free-standing (-111) slab of monoclinic (P21/c) HfO$_2$ with 6 cation layers, clean film with 2 Dy on the Hf sublattice and 1 O vacancy per cell (A = 44 Å²), Dy in the second-outermost cation layer by r²SCAN+rVV10 (remark: not checked against measurements) -> solution energy (taking up bixbyite Dy2O3 and giving off monoclinic HfO2) 0.482 eV per Dy, change on doping in the vacuum-level step (face near the dopants minus far face) -0.06 eV